First-principles data

## reaction Ni(acac)2* → Ni(CH3C(O)CC(CH3)O)(acac)* + H* on Al/Ni-terminated NiAl(110) precovered with 11.0 H per nm², 1.64 nm² cell, acac: acetylacetonate
harmonic transition-state theory on r²SCAN+rVV10//rev-vdW-DF2 results
remark: the same calculation in rev-vdW-DF2 missed its lab check on clean surfaces' barriers; may be too fast, as any rise to the separated fragments isn't counted
log10 of the forward rate constant in s⁻¹ at 200 °C: -14.1
log10 of the forward rate constant in s⁻¹ at 300 °C: -9.5
log10 of the forward rate constant in s⁻¹ at 400 °C: -6.3
log10 of the reactive sticking probability at 300 °C, assuming no blocking by the layer: -9.7

## α-cristobalite SiO2(101) with 4.9 single silanols per nm², band of the O-H stretch of hydrogen-bonded OH bonded to Si (one mode per cell) at the reacting site before the step O-MoCl4* + SiH4 → O-MoHCl3* + SiH3Cl (earlier: MoCl5 binds at O-H and loses Cl as HCl), 1.6 nm² cell
DFT (PBEsol) results
mean length of the bonds involved in the stretch: 0.985 Å

## interfacial Si dangling bond (O₂Si back-bonds) at the Si(001)/SiO2 interface, structural model 2, 0.9 Å into the amorphous SiO2 from interface 1, total charge 0, reaction: Si-F + H2O → Si-OH + HF
r2SCAN meta-GGA results
remark: one path at one site in one model; not checked against measurements
Ea,fwd: 1.33 eV

## bare Mo(110), C atom (in C4H11NSi; bonded to 2 H and C, and to 3 Mo of the surface) of reacted SiH3(NEt2) (split into C4H11NSi (on Mo) and 2 × H (on Mo)), coverage 0.89 per nm²
RPBE ΔSCF on r²SCAN+rVV10 geometries results
remark: its lab check passed, but had no case like this; other products may be lower
C 1s BE (vs. EF, one-point calibration to experiment): 284.54 eV